Computed values

At the Boltzmann equation in r2SCAN level, orthorhombic MgGe2O5 (Pmma) (temperature: 300) shows a Tr(κ_L)/3 at 300 K from DFT (r2SCAN) and the Boltzmann transport equation of 14.48 W m⁻¹ K⁻¹, a smallest principal value of the lattice thermal conductivity tensor at 300 K calculated with the r²SCAN functional of 7.33 W m⁻¹ K⁻¹, a maximum-to-minimum directional phonon thermal conductivity ratio at 300 K from the r²SCAN functional of 3.7, a mean fractional phonon linewidth ⟨Γ/ω⟩ at T = 300 K from r²SCAN of 1.6 % and a coherence fraction κ_C/(κ_P + κ_C) at 300 K from r2SCAN BTE calculations of 2.20 %.

At the DD-r2SCANH level, tetragonal AlF3 (P4/nmm) shows a difference between the lowest direct and fundamental band gaps (E_dir − E_g) in DD-r2SCANH of 0.00 eV.

According to DFT (r2SCAN), orthorhombic PrAuAl (Pnma) has a calculated density of 8.94 g/cm³, an E_hull (compound itself excluded from the hull) of -6 meV atom⁻¹ and a DOS at the Fermi level of 0.75 per eV per atom.

According to r2SCAN, from the elastic constants, LuCuO2 (P63/mmc) has a v_L (polycrystal) of 4.93 km/s, a polycrystalline transverse sound velocity of 2.26 km/s and a Debye temperature θ_D calculated from elastic constants of 299 K.

According to r2SCAN+rVV10, tetragonal AgHg2GaTe4 (I-42m) (temperature: 300) has a LTC in the direction of easiest heat flow at 300 K from the phonon Boltzmann equation at the r2SCAN level of 0.58 W m⁻¹ K⁻¹, an isotropic average of the lattice thermal conductivity tensor at 300 K without isotopic disorder (phonon Boltzmann equation, r2SCAN meta-GGA) of 0.53 W m⁻¹ K⁻¹, a four-phonon (4ph) share of scattering among the phonons responsible for heat transport at 300 K from the Peierls–Boltzmann equation in r2SCAN of 39.4 %, a r2SCAN BTE mean free path Λ_50 at 50% thermal conductivity accumulation at 300 K of 8.9 nm, a κ_ph,a (300 K, r2SCAN BTE) of 0.58 W m⁻¹ K⁻¹ and a lattice thermal conductivity along the b axis at 300 K (BTE, r2SCAN) of 0.58 W m⁻¹ K⁻¹.

According to r2SCAN+rVV10, monoclinic MgAl(BO3)(CO3) (P2/c) has an enthalpy of formation of -2.6 eV per atom.

At the DFT (r2SCAN) level, monoclinic Er10Bi2Pt2Sn7Ge3O42 (C2/m) shows an enthalpy of formation of -2.6 eV per atom.

According to DFT (r2SCAN), the rhombohedral CoBO3(20-25) surface (R-3c) (no spin) (remark: may be polar) has an E_surf of 1.8 J m⁻².

At the r2SCAN+D4 level, TiO(SeO3) (C2/c) shows a bulk modulus B of 68 GPa.

At the DFT (r2SCAN) level, trigonal ordered Ta0.5Nb0.5N (P-3m1) shows a mean atomic volume of 11 Å^3/atom.

According to DFT (r2SCAN), pyrite-type ZnSe2 (Pa-3) has a shear modulus of 30 GPa and an E-modulus of 79 GPa.

According to r2SCAN+rVV10, rhombohedral K5Au(CN)4 (R3m) has a net magnetization of 0.0 μ_B/atom.

At the r2SCAN+rVV10 level, monoclinic B3ON2H (Cm) shows an enthalpy of formation of -1.4 eV per atom.

According to DFT (r2SCAN), tetragonal MnFe2GeN (I4/mcm) has an enthalpy of formation of -0.2 eV per atom.

According to r2SCAN+rVV10, monoclinic Tl2Pt3Sb2O12 (C2/m) has a mean atomic volume of 16 Å^3/atom.

According to DFT (r2SCAN), rhombohedral Cu6WO12 (R-3) has an enthalpy of formation of -0.8 eV per atom.

According to DFT (r2SCAN), orthorhombic MgCoGa4 (Pmma) (spin-orbit: if heavy) has an electrical resistivity of a square nanowire 8 nm wide at 300 K (r2SCAN, with any SOC correction) of 25.4 μΩ-cm.

According to r2SCAN+U, under hydrostatic pressure, monoclinic Lu2MoO6 (P2/c) has a bulk modulus under hydrostatic pressure of 173 GPa.

According to AMSET without the carriers' screening of phonons (r2SCAN's bands fitted to HSE06's, with spin-orbit coupling), trigonal Pb3Te2Se (P-3m1) (temperature: 900, bands: hse06, carriers: electrons, doping: 19) has an electron mobility at 900 K (AMSET) of 158 cm²/(V s), a μ_e (AMSET, 900 K, second-best axis) of 156 cm²/(V s), a Fröhlich scattering fraction for electrons in the impurity-free crystal at 900 K of 96 %, a polar optical phonon scattering rate of electrons in the pure crystal at 900 K of 104.4 per ps, a μ_e (n = 10¹⁹ cm⁻³, 900 K, AMSET) of 147 cm²/(V s) and a σ (AMSET, n_e = 10¹⁹ cm⁻³, T = 900 K) of 290 S/cm.

According to a learned potential, on a structure that the potential relaxed and DFT didn't, CuSbTeSe (Pnma) has a MLIP-relaxed volume (no DFT relaxation) of 25.49 Å^3/atom, a MLIP formation energy (MLIP-relaxed structure, no DFT relaxation) of -0.179 eV per atom and a machine-learned force field energy above the hull of competing phases (MLFF-optimised geometry, not optimised by DFT) of 24 meV atom⁻¹.

According to DFT (r2SCAN), orthorhombic Ge2As2S7 (Fdd2) (remark: without LO-TO splitting) has a top zone-centre optical mode of 439 1/cm.

At the hybrid DFT (HSE06) level, orthorhombic Cs4Zn2SnGeTe8 (F222) shows a calculated bandgap of 1.7 eV.

According to r2SCAN+rVV10, cubic HgTe3 (Im-3m) has a shear modulus of 19 GPa and an E-modulus of 52 GPa.

According to DFT (r2SCAN), AcTiO3 (I4/mcm) has a largest atom-resolved magnetic moment of 0.52 Bohr magnetons, a magnetisation μ_0M of 0.00 T, a magnitude of the spin polarisation of the Fermi-level density of states of 0.00 % and a lowest energy among non-FM spin configurations, referenced to FM of -6 meV per magnetic atom.

At the DFT (r2SCAN) level, monoclinic SrB2O4 (C2) shows a bulk modulus B of 75 GPa.

At the r2SCAN+rVV10 level, cubic Cs4HfSe4 (P-43n) shows a net magnetization of 0.0 μ_B/atom.

According to r2SCAN+rVV10, the (101) surface of KNaSb2Se4 (P1) has an E_surf of 0.3 J m⁻².

At the Boltzmann equation in PET-MAD, on a structure that the potential relaxed and DFT didn't level, tetragonal ordered Mg0.5Zn0.5Se (P-4m2) (temperature: 300) shows an average κ_L at 300 K (MLIP, BTE) of 13.63 W m⁻¹ K⁻¹, a κ_ph at 300 K along the most thermally conductive direction, from the BTE using a machine learning potential (MLP) of 15.18 W m⁻¹ K⁻¹, a smallest eigenvalue of κ_lat (ML potential, phonon BTE, T = 300 K) of 10.54 W m⁻¹ K⁻¹, a κ_L anisotropy (max/min) at 300 K from the phonon BTE with an ML potential of 1.44, a MLIP-BTE average κ_lat at 300 K with no isotope scattering of 14.52 W m⁻¹ K⁻¹ and an average phonon linewidth-to-frequency ratio at 300 K from the Boltzmann transport equation with a machine-learned interatomic potential of 0.74 %.

According to DFT (r2SCAN), cubic Ti4ON3 (Pm-3m) has an enthalpy of formation of -2.1 eV per atom.

According to DFT (r2SCAN), the cubic LiZnP(111) surface (F-43m) (remark: may be polar) has an E_surf of 0.7 J m⁻².

At the DFT (r2SCAN) level, the tetragonal Ta3Mo4Re2Fe(105) surface (P4/mmm) shows a vacuum work function of 4.7 eV.

At the Boltzmann equation in PET-MAD, on a structure that the potential relaxed and DFT didn't level, AgAl3Sb2Te2 (P-4m2) (temperature: 300) shows a wave-like tunneling fraction of κ_L at 300 K from the Boltzmann transport equation with a machine learning potential of 1.10 %, a Γ_4ph/Γ_total of heat-carrying modes (300 K, BTE, ML potential) of 19.7 %, a κ-weighted median phonon MFP (MLIP, BTE, 300 K) of 42.2 nm, a lattice thermal conductivity along the a axis at 300 K from the Boltzmann transport equation with a machine learning interatomic potential of 5.68 W m⁻¹ K⁻¹, a MLIP-BTE κ_l ∥ b at 300 K of 5.68 W m⁻¹ K⁻¹ and a κ_L,c(300 K) from MLIP + phonon BTE of 2.74 W m⁻¹ K⁻¹.